| crystal | symmetry | case | functional | theoretical smallest direct gap [eV] |
|---|---|---|---|---|
| Pb3ICl5 | - | sheet | HSE06@PBE | 3.751 |
| orthorhombic HgSrPBr | Pmm2, No. 25 | uniaxial strain ε = +2% along [010] | HSE06@PBE | 1.466 |
| monoclinic Ni$_3$Pd$_3$Rb$_4$S$_8$ | C2, No. 5 | (001)-plane biaxial strain: +2%, cell clamped out of plane | hybrid DFT (HSE06) | 2.458 |
| CdV2O6 | Fm-3m | at 20 GPa | HSEsol | 0.986 |